Computed values

rhombohedral ordered AlP0.6Sb0.4 [R3m, rhombohedral], -3% biaxial strain in the (10-10) plane by HISS+SOC -> computed band-gap energy 0.44 eV
orthorhombic Ga5NAs4 [Imm2, orthorhombic] by DFT-PBEsol -> frequency of the lowest Γ-point optical mode (negative values denote imaginary frequencies) 60.89 1/cm
tetragonal Sc2HfCu [P4/mmm, tetragonal], -0.5% uniaxial strain along [001] by DFT (r2SCAN) -> a-axis length 3.170 Å, lattice constant c 7.982 Å, crystal density 6.873 g/cc, mean NN distance 2.902 Å, shortest center-to-vertex distance in the Sc coordination polyhedron 2.813 Å, maximum distance from Sc to its first-shell neighbors 3.400 Å
Sc2SnSe [R-3m] by DFT (LDA) -> volume per atom 20.9 Å^3/atom
Cr6Al2GaC3 [C2/m] by rev-vdW-DF2 -> average DOS within approximately ±0.4 eV of the Fermi level 0.895 states/eV per atom, DOS spin polarization near E_F -8.21 %, maximum atom-resolved spin moment 0.722 μB
tetragonal NiPt5Fe2 [I4/mmm, tetragonal] by PET-OMat-S (machine-learned potential) -> B_0 157 GPa
monoclinic Cs2CaMg2S4 [C2/m, monoclinic] by DFT (r2SCAN) -> computed band-gap energy 3.52 eV
rhombohedral CsRbSn2O3 [R-3m, rhombohedral], -0.8% biaxial strain in the (10-10) plane by SCAN+rVV10 -> elastic strain energy 0.750 meV atom⁻¹, average in-plane stress (σ_xx + σ_yy)/2 (tensile > 0) -0.475 GPa